{"compound": "the reaction Hf(NH3)F* → Hf(NH3)* + F* on Hf/N-terminated HfN(100)", "method": "rev-vdW-DF2", "Hf-F distance in the transition state (breaking bond) [Å]": 3.45, "magnitude of the transition state's imaginary frequency (rigid slab) [cm-1]": 60, "net Bader charge on the adsorbate in the transition state [e]": -0.30, "zero-point correction to the forward barrier [eV]": 0.01}
{"compound": "near-interfacial O_i defect in a heterostructure of a-Al2O3 on bixbyite In2O3(001)", "system": "2.7 Å into the amorphous Al2O3 from interface 2, bonded to 1 Al + 1 In + 1 O at charge +2, bonded to 3 Al at charge -2", "method": "TASK", "remark": "one site in one model; one charge is only metastable; the glass itself may hold the carrier; its depth differs with its charge; the same calculation in HSE06 missed its lab check", "transition level above valence band of bixbyite In2O3 (+1/0) [eV]": 0.33}
{"compound": "gaseous BPhCl2", "system": "name: dichloro(phenyl)borane", "method": "binary-encounter-Bethe (BEB) theory on Hartree-Fock orbitals with an ωB97M-V threshold", "remark": "not checked against measurements", "electron-impact ionization rate coefficient (Maxwellian electrons, kT = 2 eV) [m³/s]": 4.6e-16, "electron-impact ionization rate coefficient (Maxwellian electrons, kT = 3 eV) [m³/s]": 3.7e-15, "electron-impact ionization rate coefficient (Maxwellian electrons, kT = 5 eV) [m³/s]": 2.5e-14, "electron-impact ionization rate coefficient (Maxwellian electrons, kT = 10 eV) [m³/s]": 1.3e-13}
{"compound": "β-Si3N4(10-10) surface with 4.5 NH2 and 4.5 NH groups per nm²", "system": "etch step (*N)2SiF2 + HF(g) + NH3(g) → (*N)SiF3 + *NH + NH3(g) (HF breaking the Si-N back bond, with NH3 as the proton's relay; once the site has reacted with 1 HF), 1.32 nm² supercell", "method": "ωB97M-V//r²SCAN+rVV10 with a CCSD(T) cluster correction", "remark": "not checked against measurements; a proton is already shared or passed in the adsorbed state", "co-adsorption energy of both molecules before reaction (negative if bound) [eV]": -1.31}